Simulation summary

PET-OMat-S (machine-learned potential) predicts that rhombohedral Co5NiCu [R3m] (remark: without LO-TO splitting) has a highest Γ-point phonon frequency of 275 cm⁻¹.
DFT (r2SCAN) gives a (100) slab of tetragonal ZrCuSi2 [P4/nmm] (7.4 Å thick) (remark: doubtful) a near-Fermi-level density of states (DOS, window half-width ≈ 0.2 eV) of 0.506 states/eV per atom.
MACE-MPA-0 (machine-learned potential) gives trigonal Rh2Ga2Ge [P-3m1] an elastic stiffness c44 of 49.62 GPa, a VRH Poisson's ratio of 0.349, a longitudinal sound speed in the polycrystalline material of 4.875 km/s, an isotropic aggregate V_S of 2.348 km/s and a Debye temperature Θ_D from the average sound velocity of 311.4 K.
DFT (r2SCAN) gives a neutral O interstitial in tetragonal Al7As5Sb2 [I-4m2] (28-atom supercell) a computed maximum bandgap in the neighbourhood of the Fermi energy of 0.858 eV and a computed electronic gap between occupied and empty levels of 0.858 eV.
rVV10 gives a 2D form of trigonal Nb3SBr7 [P3m1] (layer number N = 1) (remark: doubtful) an ionization potential (IP) of 6.01 eV.
DFT (r2SCAN) predicts that a (110) slab of tetragonal ordered Zr0.8Ti0.2N [I4/m] (5.0 Å thick) has a mean nearest-neighbour distance of 2.136 Å, a film thickness (nucleus to nucleus) of 3.854 Å and a shortest interatomic contact of 2.118 Å.
DFT (r2SCAN) predicts that a neutral H interstitial in orthorhombic Ta4SiC2 [Cmcm] (42-atom supercell) has a maximum atomic displacement in the host lattice of 0.050 Å.
r2SCAN+SOC gives a (100) slab of orthorhombic VPt2Pd6 [Fmmm] (5.8 Å thick) a near-Fermi-level density of states (DOS, window half-width ≈ 0.2 eV) of 0.960 states/eV per atom.
hybrid DFT (HSE06) predicts that a substitutional Si impurity at the Ga site in a sheet of Mn2Ga2Se5 (Si doping level: 12.5%) (remark: not the ground state) has a near-Fermi-level density of states (DOS, window half-width ≈ 0.4 eV) of 0.099 states/eV per atom, an electron spin polarization in an energy window around E_F of -20.61 %, a total magnetic moment per cell of 39.68 μB and a largest atomic spin magnetic moment of 4.619 μB.
SevenNet-0 (machine-learned potential) predicts that a (001) slab of monoclinic Cu2HfS2Se [C2/m] (19.9 Å thick) has a surface energy σ of 0.30 J/m2.
r2SCAN+SOC predicts that a (110) slab of cubic ScZrPtPd [F-43m] (9.3 Å thick) has a near-Fermi-level density of states (DOS, window half-width ≈ 0.2 eV) of 0.804 states/eV per atom.
AM05 predicts that a neutral Sb vacancy (site 2 of 7) in InGa6Sb7 [P1] (28-atom cell, from the pure elements) (remark: doubtful: it includes the strain energy of another functional's geometry) has a defect formation energy of 2.23 eV.